Relaxed structures from a DFT study of cleavage through a sheet of B on Si sites in the (001) plane of MoSi2 (I4/mmm); C11b structure, 2.44 B per nm² or 1 per 4 primitive cells of the plane, neutral cell, cut between atomic planes 1.33 Å apart, with Si outermost on both sides

They can include metastable forms, forms that only their symmetry keeps from distorting, and reference structures, such as a clean host or a free molecule. Many lattices were held, and may come from another functional. Learned potentials proposed many of the starting structures, and made any amorphous part.

A slab (1 B, 12 Mo and 23 Si atoms), relaxed in r2SCAN with the first 12 atoms held:
36
Lattice="6.4041 0 0 0 6.4041 0 0 0 22.9" pbc="T T F"
Si 1.602 1.601 10.159
Si 4.804 1.601 10.159
Si 1.602 4.803 10.159
Si 4.804 4.803 10.159
Mo 0.001 0 11.446
Mo 3.203 0 11.446
Mo 0.001 3.202 11.446
Mo 3.203 3.202 11.446
Si 1.602 1.601 12.734
Si 4.804 1.601 12.734
Si 1.602 4.803 12.734
Si 4.804 4.803 12.734
Si 0.001 0 6.351
Si 3.203 0 6.36
Si 0.001 3.202 6.36
Si 3.203 3.202 6.35
Mo 1.602 1.6 7.576
Mo 4.804 1.6 7.576
Mo 1.602 4.803 7.576
Mo 4.804 4.803 7.576
Si 0.001 0 8.843
Si 3.203 0 8.846
Si 0.001 3.202 8.846
Si 3.203 3.202 8.837
Si 3.203 3.202 13.927
Si 0.001 0 14.08
Si 3.203 0 14.053
Si 0.001 3.202 14.053
Mo 1.642 1.641 15.34
Mo 4.764 1.641 15.34
Mo 1.642 4.762 15.34
Mo 4.764 4.762 15.34
B 3.203 3.202 15.929
Si 0.001 0 16.615
Si 3.203 0 16.559
Si 0.001 3.202 16.559

A periodic cell of the crystal with a sheet of the guest (1 B, 12 Mo and 23 Si atoms), relaxed in r2SCAN with its height free:
36
Lattice="6.4041 0 0 0 6.4041 0 -1.601 -1.601 11.6939" pbc="T T T"
Si -0.051 -0.051 0.63
Si 3.252 -0.05 0.63
Si -0.05 3.252 0.63
Si 3.251 3.251 0.63
Mo 1.601 1.601 1.943
Mo 4.803 1.601 1.947
Mo 1.601 4.803 1.947
Mo 4.803 4.803 1.953
Si 0.007 0.007 3.224
Si 3.195 0.007 3.223
Si 0.007 3.195 3.223
Si 3.195 3.195 3.225
Si 1.601 1.601 4.561
Si 4.803 1.601 4.563
Si 1.601 4.803 4.563
Si 4.803 4.803 4.555
Mo 3.202 3.202 5.85
Mo 0 0 5.856
Mo 3.202 0 5.855
Mo 0 3.202 5.855
Si 1.607 1.607 7.146
Si 4.798 1.607 7.146
Si 1.607 4.798 7.146
Si 4.798 4.798 7.145
Si 0 0 8.476
Si 3.202 0 8.474
Si 0 3.202 8.474
Si 3.202 3.202 8.523
Mo 1.613 1.613 9.762
Mo 4.791 1.613 9.763
Mo 1.613 4.791 9.763
Mo 4.791 4.791 9.763
B 3.204 3.204 10.917
Si 0 0 11.048
Si 3.202 0.001 11.04
Si 0.001 3.202 11.04
